Calculated properties

non-crystalline Ti0.44Si0.33Ta0.23O2.115 | r²SCAN+rVV10 (remark: a learned potential made the glass) | density: 4.222 g/cm³ | Young's modulus: 79.040 GPa | mean coordination of the cations: 4.788 | mean bond length: 1.824 Å | formation energy: -3.086 eV/atom
non-crystalline Hf0.52Ba0.32Al0.16O1.6 | r²SCAN+rVV10 (remark: a learned potential made the glass) | density: 6.91 g/cm³
non-crystalline As13Ge7Se65Sn15 | r²SCAN+rVV10 (remark: a learned potential made the glass) | density: 4.707 g/cm³ | Young's modulus: 17.579 GPa | mean coordination: 2.597 | mean bond length: 2.490 Å | formation energy: -0.181 eV/atom
non-crystalline In0.73Hf0.27O1.635 | r²SCAN+rVV10 (remark: a learned potential made the glass) | density: 7.637 g/cm³ | Young's modulus: 112.839 GPa | mean coordination of the cations: 5.804 | mean bond length: 2.143 Å | formation energy: -2.354 eV/atom